First-principles data

Y3Pd2Au3 (P-62m) was studied in r²SCAN, where its net magnetization equals 0.00 μ_B/atom.
Within r²SCAN, LuCu6In6 (Immm) is found to have a net magnetization of 0.00 μ_B/atom.
Within r²SCAN+rVV10, o'-P2O5 is found to have a net magnetization of 0.00 μ_B/atom.
Within r²SCAN, Cs6GaSb3 (P21/m) is found to have a net magnetization of 0.00 μ_B/atom.
Hg2ReO5 (P-1) was studied in r²SCAN+rVV10, where its net magnetization equals 0.00 μ_B/atom.
Within r²SCAN+U, LuWO4 (P2/c) is found to have a net magnetization of 0.00 μ_B/atom.
Sc4GeTe4 (P41) was studied in r²SCAN+rVV10, where its net magnetization equals 0.00 μ_B/atom.
CdAlSbTe (Pmm2) was studied in r²SCAN, where its net magnetization equals 0.00 μ_B/atom.
ordered CaTe0.5S0.5 (R3m) was studied in r²SCAN+rVV10, where its net magnetization equals 0.00 μ_B/atom.
Within revTPSS, ZrNb2C3 (P-3m1) is found to have a net magnetization of 0.00 μ_B/atom.
Within r²SCAN+U, scheelite-type BaWO4 (I41/a) is found to have a net magnetization of 0.00 μ_B/atom.
Er3Ni2Ga4 (P-6) was studied in r²SCAN (remark: 4f moments left out), where its net magnetization equals 0.00 μ_B/atom.